Task: estimate the HSE result for YScAu2Si2 [P3m1] (remark: doubtful: it includes the strain energy of another functional's geometry).
Answer: formation enthalpy -0.85 eV per atom

Task: estimate the DFT-LDA result for AgTePSe [R3m] (remark: doubtful: it includes the strain energy of another functional's geometry).
Answer: formation enthalpy 0.20 eV per atom

Q: What does DFT-LDA give for Nb5Ru [Cmmm] (remark: doubtful: it includes the strain energy of another functional's geometry)?
A: The formation enthalpy is -0.14 eV per atom.

Q: What does optPBE-vdW give for AuBiO2 [P6_3/mmc]?
A: The formation enthalpy is -0.86 eV per atom.

Task: estimate the r²SCAN result for AlScGe2O7 [C2].
Answer: formation enthalpy -2.63 eV per atom

Q: What does r2SCAN-L give for HfPt2SSe5 [P3m1] (remark: doubtful: it includes the strain energy of another functional's geometry)?
A: The formation enthalpy is -0.76 eV per atom.

Q: What does DFT-LDA give for HfMgTi2Bi2 [I4mm] (remark: doubtful: it includes the strain energy of another functional's geometry)?
A: The formation enthalpy is -0.20 eV per atom.

Q: What does GGA-PBEsol give for Ba4PtOI2 [P2/m]?
A: The formation enthalpy is -1.60 eV per atom.

Q: What does RPA@PBEsol give for MoB4 [Immm] (remark: doubtful: it includes the strain energy of another functional's geometry)?
A: The formation enthalpy is -0.16 eV per atom.

Q: What does DFT-LDA give for SnSi5 [P3m1] (remark: doubtful: it includes the strain energy of another functional's geometry)?
A: The formation enthalpy is 0.11 eV per atom.

Q: What does PET-OMAD-S (machine-learned potential) give for CaSc2CSn [P4/mmm]?
A: The formation enthalpy is -0.65 eV per atom.

Q: What does optPBE-vdW give for BiSb3Se3 [R-3m]?
A: The formation enthalpy is -0.24 eV per atom.

Q: What does DFT-LDA give for SrMgAuSi2 [I-4m2]?
A: The formation enthalpy is -0.56 eV per atom.

Q: What does HSE give for Li2HgSiSeTe3 [P1] (remark: doubtful: it includes the strain energy of another functional's geometry)?
A: The formation enthalpy is -0.55 eV per atom.

Task: estimate the SCAN result for TaPt7 [C2/m].
Answer: formation enthalpy -0.48 eV per atom

Q: What does vdW-DF-C09 give for GeSbF5 [P1] (remark: doubtful: it includes the strain energy of another functional's geometry)?
A: The formation enthalpy is -2.23 eV per atom.

Q: What does HSE give for CaSn2Te3 [P-3m1]?
A: The formation enthalpy is -0.76 eV per atom.

Task: estimate the GGA-PBEsol result for Pt4NiHg [P4/mmm].
Answer: formation enthalpy -0.01 eV per atom

Q: What does HSE give for Zn2SnAs3 [Cm] (Cm-type ordering) (remark: doubtful: it includes the strain energy of another functional's geometry)?
A: The formation enthalpy is -0.15 eV per atom.

Q: What does SevenNet-l3i5 (machine-learned potential) give for LaLuAl2O6 [R32]?
A: The formation enthalpy is -3.29 eV per atom.

Task: estimate the GGA-PBEsol result for ErMoO4 [I41/amd].
Answer: formation enthalpy -2.59 eV per atom

Q: What does GGA-PBEsol give for SnGe3Si10 [R3m]?
A: The formation enthalpy is 0.05 eV per atom.

Task: estimate the DFT-LDA result for HfZr2O6 [P-3m1].
Answer: formation enthalpy -3.90 eV per atom

Q: What does r²SCAN give for Zr6FeNi [I4/mmm]?
A: The formation enthalpy is -0.08 eV per atom.

Task: estimate the r²SCAN result for K2NaZrOF5 [I4mm].
Answer: formation enthalpy -3.39 eV per atom

Q: What does LAK give for KBa2BiO5 [Immm]?
A: The formation enthalpy is -2.07 eV per atom.

Q: What does PET-OMAD-S (machine-learned potential) give for Pd2Si3 [P6_3/mmc]?
A: The formation enthalpy is -0.40 eV per atom.

Q: What does SevenNet-l3i5 (machine-learned potential) give for Ni3AuCu2Sn2 [Amm2]?
A: The formation enthalpy is -0.09 eV per atom.

Task: estimate the RPA@r2SCAN result for SnSe (tin monoselenide) [P6_3/mmc] (remark: doubtful: it includes the strain energy of another functional's geometry).
Answer: formation enthalpy -0.34 eV per atom
Experiment gives SnSe (Pnma) a formation enthalpy of -88.7 kJ/mol (298.15 K).

Task: estimate the GGA-PBEsol result for Gd2Si2O7 [C2/m].
Answer: formation enthalpy -3.25 eV per atom

Q: What does GGA-PBEsol give for La4CuAg2Ga [R-3m]?
A: The formation enthalpy is -0.27 eV per atom.

Q: What does PET-OMat-S (machine-learned potential) give for CsBiSSe [R3m]?
A: The formation enthalpy is -0.77 eV per atom.